Calculated properties

formula & space group & system & theory & result \\
\hline
NaAl(AsO$_4$)F & C2/c, monoclinic & - & r2SCAN meta-GGA & position of the strongest infrared absorption band 830 1/cm; intensity of the strongest infrared line 564 km/mol; sum of IR intensities 4230 km/mol; highest longitudinal-optic (LO) polar mode frequency 966 1/cm \\
BiCdO$_2$Cl & P2$_1$/m, monoclinic & hole carriers & r2SCAN+SOC & highest power factor normalised by the relaxation time at 300 K 10 ×10¹⁰ W/(m K² s); highest power factor normalised by the relaxation time at 600 K 25 ×10¹⁰ W/(m K² s); highest power factor normalised by the relaxation time at 900 K 32 ×10¹⁰ W/(m K² s) \\
TeSe$_5$ & C2, monoclinic & at 600 K & r2SCAN+rVV10 & median MFP of heat-carrying phonons 6.5 nm; median speed of heat-carrying phonons 1.7 km/s; κ-weighted median phonon relaxation time 3.7 ps \\
UVSe3 & Pnma & at 600 K & r2SCAN meta-GGA & third-order force as a percentage of the second-order force for classical thermal displacements 25; percentage contribution of four-phonon processes to the scattering of heat-carrying phonons 25; percentage of κ$_{lat}$ carried by phonon coherences 22 \\